Al2Sr2Si2PN5 [P1]
functional: DFT (r2SCAN)
volume: 13.8 Å^3/atom

InY2Mg [Immm]
functional: DFT (r2SCAN)
volume: 26.6 Å^3/atom

In2Rh4NbTa3 [Amm2], (010) biaxial strain, ε_∥ = +1.6%, ε_⊥ = 0
functional: rev-vdW-DF2
average DOS within approximately ±0.2 eV of the Fermi level: 0.758 states/eV per atom

Be4CsP3 [P4/mmm]
functional: PET-OMat-S (machine-learned potential)
bulk modulus: 51 GPa

Cd3Pt4Al [I4/mmm]
functional: DFT-PBEsol
volume: 16.1 Å^3/atom

HgSiS [Pmn21]
functional: PET-OMAD-S (machine-learned potential)
volume: 20.2 Å^3/atom

Ta2CaBa3O9 [P-3m1], [1-100]–[11-20] shear strain: +1.5%
functional: r²SCAN+SOC
calculated band gap: 3.77 eV

Al7InN5AsP2 [Pm]
functional: HSEsol
calculated band gap: 0.36 eV